Calculated properties

r2SCAN+rVV10 gives a film of YPt2 (110) on Bi2Ru2O7 (110) an ideal work of separation (W_sep) of 3.83 J/m², a shortest interatomic distance across the interface of 2.07 Å and a work function difference (YPt2 minus Bi2Ru2O7) of -1.53 eV.
r2SCAN+rVV10 with HSE06 band edges gives the OsP2 (001)/Ba3V2O8 (0001) heterointerface, fit 2 a hole barrier from OsP2 into Ba3V2O8 of 3.26 eV and an electron barrier from Ba3V2O8 into OsP2 of -0.704 eV.
r2SCAN+rVV10 with HSE06 band edges gives a Pt2Si (112) contact to CdP2 (100) (remark: this method failed a lab check: a barrier's change between two metals on one substrate) a Schottky barrier to the conduction band of 1.15 eV and a Schottky barrier to the valence band of 0.963 eV.
r2SCAN+rVV10 gives a film of YN (100) on monoclinic BiVO4 (010) an ideal work of separation (W_sep) of 1.22 J/m², a shortest interatomic distance across the interface of 2.35 Å and an interfacial dipole energy of -1.19 eV.
r2SCAN+rVV10 with HSE06 band edges predicts that the 2D heterostructure ZrS2/InSe (remark: this method failed a lab check: barrier for holes) has a hole barrier from InSe into ZrS2 of 0.476 eV.
r2SCAN+rVV10 with HSE06 band edges predicts that a Cr (100) contact to Gd2O3 (110) (remark: this method failed a lab check: a barrier's change between two metals on one substrate; 4f levels left out) has a Schottky barrier to the conduction band of 1.02 eV and a Schottky barrier to the valence band of 4.37 eV.
r2SCAN+rVV10 predicts that a film of SrSn (010) on bcc W (110) has an ideal work of separation (W_sep) of 1.83 J/m², a shortest interatomic distance across the interface of 2.79 Å and a work function difference (SrSn minus W) of -2.88 eV.
r2SCAN+rVV10 with HSE06 band edges gives the MnPS3 (001)/ZnGa2O4 (111) heterointerface a hole barrier from MnPS3 into ZnGa2O4 of -1.11 eV and an electron barrier from ZnGa2O4 into MnPS3 of -2.54 eV.
r2SCAN+rVV10 with HSE06 band edges gives the YOF (0001)/Sr2NBr (0001) heterointerface a hole barrier from YOF into Sr2NBr of -1.45 eV and an electron barrier from Sr2NBr into YOF of 2.34 eV.
r2SCAN+rVV10 with HSE06 band edges gives the Th3N4 (0001)/TlF3 (101) heterointerface a hole barrier from Th3N4 into TlF3 of 3.90 eV and an electron barrier from TlF3 into Th3N4 of 2.90 eV.
r2SCAN+rVV10 with HSE06 band edges gives the Ca2ZnN2 (001)/Y2Ti2O7 (100) heterointerface a hole barrier from Ca2ZnN2 into Y2Ti2O7 of 2.17 eV and an electron barrier from Y2Ti2O7 into Ca2ZnN2 of -0.732 eV.
r2SCAN predicts that Sc3AlO6 [R3] has a formation energy of -3.65 eV atom⁻¹.